DFT results

HSE gives near-interfacial V_O in an amorphous SiO2/InGaZnO4 bilayer, both layers amorphous (mixed Ga/In/Zn coordination (1/1/1), 2.2 Å inside a-InGaZnO4 from interface 1) (remark: one site in one model; shallow levels aren't counted; a lower structure may be missing) a preferred charge state for a Fermi level at the valence band top of amorphous InGaZnO4 of 2 e and a thermodynamically stable charge state for E_F at the a-InGaZnO4 CBM of 0.00 e.
HSE gives near-interfacial V_O defect containing 2 added Cl atoms, a-Al2O3 on a-InGaZnO4 (a-Al2O3 side of interface 1, d = 0.6 Å) (remark: one site in one model; shallow levels aren't counted) a preferred charge state for a Fermi level at the valence band top of amorphous InGaZnO4 of 2 e and a thermodynamically stable charge state for E_F at the a-InGaZnO4 CBM of 0.00 e.